Calculated properties

DFT-HSE06 run on Cu2ZnGeTe3S (space group #8) finished: theoretical least direct gap = 0.70 eV, theoretical band gap with spin-orbit coupling = 0.38 eV, theoretical least direct gap with spin-orbit coupling = 0.61 eV
DFT-r2SCAN run on orthorhombic silver gallium disulfide finished: band centre from the valence band top (filled shells, S 3p) = -3.01 eV
DFT-r2SCAN run on EuSbO4 (space group #14) finished: nearest neighbours (Sb–O) = 1.95 Å, nearest neighbours (Eu–O) = 2.28 Å
DFT-r2SCAN run on Ca2Mg3Au2 (space group #12) (remark: metallic, and in good metals electrons carry most of the heat) finished: bulk over shear modulus = 2.03, longitudinal sound speed = 3.86 km/s, transverse sound speed = 2.11 km/s, mean sound speed = 2.35 km/s, Debye temperature = 243 K, minimum lattice thermal conductivity = 0.54 W/(m K)
r²SCAN shifted to the HSE06 gap run on wurtzite boron monophosphide finished: theoretical onset above band gap = 2.13 eV, onset of direct absorption at 10 per μm = 4.59 eV, direct absorption at 589 nm = 0.00 per μm, efficiency of an ideal solar cell 0.5 μm thick by direct absorption = 0.2 %
r²SCAN+rVV10 run on Rb2CeP2S7 (space group #5) finished: net magnetic moment = 0.1 μB/atom
DFT-r2SCAN run on RhIr5 (space group #123) finished: interband ε2 (0.5 eV) = 91, interband ε2 (0.75 eV) = 65, interband ε2 (1 eV) = 47, interband ε2 (1.25 eV) = 38, interband ε2 (1.5 eV) = 37, interband ε2 (2 eV) = 36
DFT-r2SCAN run on Nd7Co6Al7 (space group #127) finished: nearest neighbours (Co–Co) = 2.34 Å, nearest neighbours (Co–Al) = 2.51 Å, nearest neighbours (Nd–Co) = 2.64 Å, nearest neighbours (Nd–Al) = 3.02 Å
r²SCAN+U run on BaCo(PO4)F (space group #19) finished: Curie Weiss temperature = -14 K
DFT-r2SCAN run on V7Sn (space group #139) finished: interband ε2 (0.5 eV) = 61, interband ε2 (0.75 eV) = 46, interband ε2 (1 eV) = 45, interband ε2 (1.25 eV) = 42, interband ε2 (1.5 eV) = 33, interband ε2 (2 eV) = 22
DFT-r2SCAN run on MgSiB (space group R3m) finished: mean Bader charge (Mg) = 1.62 e, mean Bader charge (Si) = 1.06 e, mean Bader charge (B) = -2.69 e
DFT-HSE06 run on C5H10ClNO (space group P212121) finished: theoretical least direct gap = 5.95 eV, theoretical band gap with spin-orbit coupling = 5.88 eV
DFT-r2SCAN run on Cs2KSc3F12 (space group R-3m) finished: mean Bader basin volume (Cs) = 40.1 Å³, mean Bader basin volume (K) = 19.6 Å³, mean Bader basin volume (Sc) = 8.1 Å³, mean Bader basin volume (F) = 17.3 Å³
r²SCAN+rVV10 run on C12H16CuN2O8 (space group P-1) finished: magnetisation = 0.035 T
r²SCAN+rVV10 run on Nd4N2Te3 (space group #62) finished: mean Bader basin volume (Nd) = 20.7 Å³, mean Bader basin volume (N) = 16.9 Å³, mean Bader basin volume (Te) = 42.8 Å³
DFT-r2SCAN run on K3GdF6 (space group #14) finished: electrons per atom (filled shells, F 2p) = 5.7, band centre from the valence band top (filled shells, F 2p) = -1.42 eV
DFT-r2SCAN run on LiMg2Tl (space group #225) finished: reflectance (450 nm) = 79 %, reflectance (550 nm) = 77 %, reflectance (633 nm) = 69 %, reflectance (650 nm) = 68 %
DFT-r2SCAN run on Fe6Pd12Pt (space group #148) finished: magnetisation = 1.02 T, spin polarisation at Fermi level = -60 %
DFT-r2SCAN run on LaNbB4 (space group #191) finished: field gradient Vzz (La) = -24.4 ×10²¹ V/m², field gradient's asymmetry (La) = 0.00, quadrupole coupling size (La) = 122 MHz, highest NQR line (La) = 26.0 MHz, field gradient Vzz (Nb) = 2.06 ×10²¹ V/m², field gradient's asymmetry (Nb) = 0.00
DFT-r2SCAN run on RhPdGaAl (space group #99) finished: colour CIELAB (L*) = 73, colour CIELAB (a*) = 3, colour CIELAB (b*) = 10, colour CIELAB (C*) = 11
DFT-r2SCAN run on NaEuS2 (space group #166) finished: interband ε2 (3 eV) = 0.59, interband ε2 (5 eV) = 4.1
DFT-r2SCAN run on Y3Rh2PtSn3 (space group #189) finished: nearest neighbours (Pt–Sn) = 2.79 Å, nearest neighbours (Rh–Sn) = 2.79 Å, nearest neighbours (Y–Rh) = 3.01 Å
DFT-r2SCAN run on CaMnRhSi2 (space group #119) finished: quadrupole coupling size (Mn) = 9.39 MHz, highest NQR line (Mn) = 2.82 MHz, field gradient Vzz (Rh) = 0.85 ×10²¹ V/m², field gradient's asymmetry (Rh) = 0.00, field gradient Vzz (Si) = -1.69 ×10²¹ V/m², field gradient's asymmetry (Si) = 0.88
DFT-r2SCAN run on CaCuSb (space group #194) finished: nearest neighbours (Cu–Sb) = 2.56 Å, nearest neighbours (Ca–Cu) = 3.29 Å